Calculated properties

When Ti4CrPd3 [P4/mmm] is calculated with GGA-PBEsol, the bulk modulus B is 172 GPa.
We ran r²SCAN on AlAgTe2 [P-4m2] and found that its bulk modulus B is 48 GPa.
We ran r²SCAN on PdCuIr2 [F222] and found that its bulk modulus B is 274 GPa.
When AuCoLa2C [P4/mmm] is calculated with PET-OMat-S (machine-learned potential), the bulk modulus B is 90 GPa.
We ran PET-OMAD-S (machine-learned potential) on Sn16Au2PdAg [P2] and found that its bulk modulus B is 59 GPa.
When Ba8CuGa2 [C2/m] is calculated with PET-OMat-S (machine-learned potential), the bulk modulus B is 13 GPa.
When ordered Ba2Al0.5In0.5SnAs [Pm] is calculated with GGA-PBEsol, the bulk modulus B is 25 GPa.
We ran MEAM (force field) on Co2FeMn [I-4m2] and found that its bulk modulus B is 193 GPa.